crystal, symmetry, functional, formation energy [eV/atom], experiment
Ni2SbTe2, R-3m, r²SCAN+rVV10, -0.10, -
InSnTe, R-3m, r²SCAN+rVV10, -0.28, -
ScVC2, P-6m2, r2SCAN, -0.63, -
Li2CaTi2N4, I4_1/acd, r2SCAN, -1.33, -
SrSO4 (strontium sulfate), P2_1/c, r²SCAN+rVV10, -2.48, "SrSO4 (celestite, Pnma): formation enthalpy = -345.3 kcal/mol (298 K)"
Sr2Pt2SiP, P-6m2, r2SCAN, -1.10, -
RbLiS, P4/nmm, r²SCAN+rVV10, -1.41, -
LuGa2, P6/mmm, r2SCAN, -0.64, -